crystal	space group	system	method	remark	result
tetragonal V3Ti3C5N	P4/mmm	-	MACE-MPA-0 (machine-learned potential)	-	second-order elastic constant C44 153.7 GPa; VRH Poisson's ratio 0.238; longitudinal sound speed in the polycrystalline material 10.08 km s⁻¹; aggregate shear-wave velocity VS 5.906 km s⁻¹; θD^el 922.1 K
MgSn2WO6	R3	-	PBEsol	-	cell volume per atom 13 Å3/atom
orthorhombic W3TiCN3	Amm2	-	HSE06	-	computed electronic band gap 0.0 eV
cubic Cu4AuZr	F-43m	+1.6% biaxial strain in the (111) plane	r²SCAN	without LO-TO splitting	ω_max(Γ) 317 cm^-1
Y2CuZnAs2O2	P-4m2	-	PBEsol	-	second-order elastic constant C33 99.90 GPa; second-order elastic constant C44 35.54 GPa; VRH Poisson's ratio 0.289; longitudinal sound speed in the polycrystalline material 4.770 km s⁻¹; aggregate shear-wave velocity VS 2.599 km s⁻¹; θD^el 340.3 K
hexagonal Al2PtTi6	P-62m	-	r²SCAN	-	E_f -0.5 eV atom⁻¹
trigonal HfTiS2Se2	P-3m1	at 6 GPa	HSE06+D3(BJ)	-	cell volume per atom 19 Å3/atom
orthorhombic Mo3Nb2Ti	Cmm2	-	r²SCAN	-	DOS within ~0.2 eV of EF 0.966 states/eV per atom